compound; case; functional; remark; minimum segregation energy over all sites, relative to a substitutional site in bulk RuAl (negative if bound) [eV]
W substituting for Al at the Σ9 (221)[1-10] symmetric tilt grain boundary in CsCl-type RuAl; one solute atom per 0.80 nm²; r²SCAN; not checked against measurements; 0.39